CdZn$_5$Se$_4$Te$_2$ (Cm, #8), Hg$_\text{Zn}$ (site 5 of 5), 1 in 15 by TASK => computed widest gap near the Fermi level 1.823 eV, computed gap between filled and empty levels 1.823 eV
W3MoS2Se6 (P-6m2) by r²SCAN+D3(BJ) => computed widest gap near the Fermi level 0.867 eV, computed gap between filled and empty levels 0.867 eV
rubidium tin trichloride (R-3, #148) by DD-RSH-CAM => computed widest gap near the Fermi level 6.314 eV, computed gap between filled and empty levels 6.314 eV
Li3VF6 (C2/c), neutral F vacancy (site 1 of 9), 60-atom cell by PBEsol => computed widest gap near the Fermi level 0.866 eV, computed gap between filled and empty levels 0.000 eV
cubic stannic oxide (Pa-3, #205), Rh$_\text{Sn}$, 1 in 16 by PBEsol (remark: doubtful) => computed widest gap near the Fermi level 0.263 eV; vs measured: undoped SnO2 (P42/mnm): band gap 3.6 eV (bulk)
strontium thioaluminate (Cccm, #66), Sn$_\text{Al}$, 1 in 12 by r2SCAN => computed widest gap near the Fermi level 1.933 eV, computed gap between filled and empty levels 0.481 eV
akimotoite (MgSiO3) (R-3), As substituting for Si, 1 in 8 by HSE12s => computed widest gap near the Fermi level 4.047 eV, computed gap between filled and empty levels 1.695 eV, net spin moment of the cell 1 μB, largest spin moment on one atom 0.252 μB; vs measured: undoped MgSiO3 (enstatite, Pbca): band gap 8.8 eV (300 K, normal-incidence specular reflectance)
magnesium boron nitride (P6$_3$/mmc, #194) by M08-HX => computed widest gap near the Fermi level 4.836 eV, computed gap between filled and empty levels 4.836 eV
Zn$_3$In$_2$Se$_6$ (P3m1, #156), V$_\text{Se}^{0}$ (next to 3 In and 1 Zn), 33-atom cell by HSE06+D3(BJ) => computed widest gap near the Fermi level 1.007 eV, computed gap between filled and empty levels 1.007 eV
AuCoS$_2$ (P2/c, #13), Hg$_\text{Au}$, 1 in 8 by r2SCAN => computed widest gap near the Fermi level 0.289 eV, computed gap between filled and empty levels 0.000 eV
wurtz-stannite MgCu$_2$SiS$_4$, Re$_\text{Cu}$, 1 in 8 by HSE06 => computed widest gap near the Fermi level 1.171 eV, computed gap between filled and empty levels 1.171 eV, net spin moment of the cell 2 μB; vs measured: undoped MgCu2SiS4 (orthorhombic, Pmn21): band gap 3.2 eV
ordered Sc$_{0.5}$In$_{0.5}$N (P1, #1), Cu$_\text{i}^{0}$, 24-atom cell by HSE06 => computed widest gap near the Fermi level 2.349 eV, computed gap between filled and empty levels 0.000 eV
ZrNbO$_4$F (P222$_1$, #17) by mTASK => computed widest gap near the Fermi level 4.344 eV, computed gap between filled and empty levels 4.344 eV
Hf$_2$SnS$_3$Se$_3$ (P3m1, #156) by HSE06+D3(BJ) => computed widest gap near the Fermi level 0.958 eV, computed gap between filled and empty levels 0.958 eV
InGaAl2P4 (P2221), Se substituting for P (next to 4 Al), 1 in 16 by HSE06 => computed widest gap near the Fermi level 1.895 eV, computed gap between filled and empty levels 0.000 eV
Bi2Sb2S3Te3, Pb substituting for Bi in a sheet, 1 in 4 by PBEsol (remark: doubtful) => computed widest gap near the Fermi level 0.433 eV
C$_3$Se$_2$Cl$_4$ (P2$_1$/m, #11) by HSE06+D3(BJ) => computed widest gap near the Fermi level 2.533 eV, computed gap between filled and empty levels 2.533 eV
Sc$_4$Al$_4$SO$_{11}$ (P1, #1), close pair by vdW-DF2 => computed widest gap near the Fermi level 3.351 eV, computed gap between filled and empty levels 3.351 eV
rock salt yttrium mononitride (Fm-3m, #225) by HISS => computed widest gap near the Fermi level 1.632 eV, computed gap between filled and empty levels 1.632 eV; vs measured: band gap 1.5 eV
mullite-type Bi$_2$Al$_4$O$_9$, Ag$_\text{Al}$ (4-fold site), 1 in 8 by LDA => computed widest gap near the Fermi level 2.034 eV, computed gap between filled and empty levels 0.460 eV
ordered Pb$_2$CdSe$_{1.5}$Te$_{1.5}$ (Cm, #8) by HSE06 => computed widest gap near the Fermi level 0.870 eV, computed gap between filled and empty levels 0.870 eV
Ba2HfTe4 (P21/m) by r2SCAN => computed widest gap near the Fermi level 1.860 eV, computed gap between filled and empty levels 1.860 eV
Ca2SnO4 (Pbam), Ta substituting for Sn, 1 in 4 by HSE06 => computed widest gap near the Fermi level 3.876 eV, computed gap between filled and empty levels 0.000 eV; vs measured: undoped Ca2SnO4 (Pbam): band gap 5.05 eV
CaGeO3 perovskite (Pnma), Pb substituting for Ge, 1 in 8 by DSH => computed widest gap near the Fermi level 4.722 eV, computed gap between filled and empty levels 4.722 eV